Compound  Space group  Functional  Remark  Enthalpy of formation [eV/atom]
BaSrAg₂Sb₂  P3̄m1, no. 164  r²SCAN  -  -0.9
Ba₂YS₃  P3̄m1, no. 164  HSE  doubtful: it includes the strain energy of another functional's geometry  -2.2